{"formula": "baddeleyite-type HfO2", "case": "Cu substitutional on Hf, N↑ − N↓ equivalent to 2 μB at q = -1 and 1 μB at q = -2, higher-lying local minimum at q = -2", "xc": "DD-r2SCAN", "remark": "the spin is unsure; such values missed their lab check", "lattice relaxation energy in charge state -1, starting from the relaxed structure of charge state -2 [eV]": 0.97, "HR factor, q = -1, starting at the q = -2 geometry": 21, "effective phonon energy at charge -1, -1/-2 configuration coordinate [meV]": 38, "lattice relaxation energy in charge state -2, starting from the relaxed structure of charge state -1 [eV]": 1.04, "HR factor, q = -2, starting at the q = -1 geometry": 24, "effective phonon energy at charge -2, -1/-2 configuration coordinate [meV]": 37}